Calculated properties

crystal; symmetry; system; experiment; theory; remark; result
ZrAuAl; #194; -1.5% uniaxial deformation along [11-20]; -; DFT-HSE06; -; "average DOS within approximately ±0.2 eV of the Fermi level 0.352 states/eV per atom; E(ε) − E(0) 2.602 meV per atom; applied uniaxial stress (σ > 0 for tension) -3.279 GPa"
Ag3Rh; P63/mmc; -; -; AM05; doubtful: the average over energy may be far from the value at the Fermi level itself, and can even change the other way; average DOS within approximately ±0.2 eV of the Fermi level 0.876 states/eV per atom
Zr3Sn; #194; -; -; DFT-HSE06; -; average DOS within approximately ±0.2 eV of the Fermi level 0.705 states/eV per atom
NbRu2Mo5; #139; -; -; DFT-PBEsol; -; "average DOS within approximately ±0.2 eV of the Fermi level 1.201 states/eV per atom; G_Hill 89.16 GPa; VRH Young's modulus 241.4 GPa; elastic tensor component C11 383.5 GPa; elastic tensor component C12 207.8 GPa; elastic tensor component C13 235.0 GPa"
Sc3S2; #166; +2.4% uniaxial deformation along [0001]; -; DFT (LDA); -; "average DOS within approximately ±0.2 eV of the Fermi level 0.963 states/eV per atom; E(ε) − E(0) 3.794 meV per atom; applied uniaxial stress (σ > 0 for tension) 2.872 GPa"
BaHfAs2; #166; -; -; DFT-HSE06; -; "average DOS within approximately ±0.2 eV of the Fermi level 0.093 states/eV per atom; G_Hill 43.34 GPa; VRH Young's modulus 107.4 GPa; elastic tensor component C11 117.6 GPa; elastic tensor component C12 32.63 GPa; elastic tensor component C13 46.60 GPa"
TiTaCr4; F-43m; -1% biaxial strain in the (110) plane; -; DFT-PBEsol; -; "average DOS within approximately ±0.2 eV of the Fermi level 0.631 states/eV per atom; E(ε) − E(0) 3.056 meV per atom; average in-plane stress (tensile positive) -3.727 GPa"
Ta4CP2N; #164; -; -; DFT-r2SCAN; -; average DOS within approximately ±0.2 eV of the Fermi level 0.422 states/eV per atom
Pt2Mo-type VNi2; -; -1.6% (010) biaxial strain; -; HSE12s; -; "average DOS within approximately ±0.2 eV of the Fermi level 0.572 states/eV per atom; average band velocity magnitude at EF 5.333 10⁵ m/s; E(ε) − E(0) 4.101 meV per atom; average in-plane stress (tensile positive) -4.145 GPa"
Li2Ga; #63; +2% strain along [010], no Poisson relaxation; -; DFT-HSE06; -; "average DOS within approximately ±0.2 eV of the Fermi level 0.199 states/eV per atom; E(ε) − E(0) 1.065 meV per atom; applied uniaxial stress (σ > 0 for tension) 1.007 GPa"
MgPd2Ga; #225; -; -; DFT-r2SCAN; -; "average DOS within approximately ±0.2 eV of the Fermi level 0.376 states/eV per atom; average band velocity magnitude at EF 9.075 10⁵ m/s; G_Hill 32.68 GPa; VRH Young's modulus 90.83 GPa; elastic tensor component C11 149.3 GPa; elastic tensor component C12 131.4 GPa"
FeMn3B2; #42; -; -; DFT-PBEsol; -; "average DOS within approximately ±0.2 eV of the Fermi level 1.023 states/eV per atom; G_Hill 162.7 GPa; VRH Young's modulus 422.1 GPa; Hill-averaged Poisson ratio 0.297; isotropic aggregate VP 8.421 km/s; transverse elastic wave velocity in the polycrystal 4.524 km/s"
Sr2YS3; P-3m1; -; -; DFT (LDA); -; average DOS within approximately ±0.2 eV of the Fermi level 0.228 states/eV per atom
Ta2Al; #139; -; -; HSEsol; -; "average DOS within approximately ±0.2 eV of the Fermi level 0.674 states/eV per atom; average band velocity magnitude at EF 4.329 10⁵ m/s"
Mo4WRu3; P4/mmm; -; -; r2SCAN+rVV10; -; average DOS within approximately ±0.2 eV of the Fermi level 1.161 states/eV per atom
L12 MnNi3; #221; -1% uniaxial deformation along [001]; unstrained MnNi3 (Cu3Au type, ordered, Pm-3m): ordered moment 3.18 μB (for Mn, 298 K, neutron diffraction); DFT-r2SCAN; -; "average DOS within approximately ±0.2 eV of the Fermi level 0.482 states/eV per atom; average band velocity magnitude at EF 4.687 10⁵ m/s; spin polarisation near the Fermi level -24.21 %; highest spin moment of any atom 3.615 μB; E(ε) − E(0) 0.588 meV per atom; applied uniaxial stress (σ > 0 for tension) -1.654 GPa"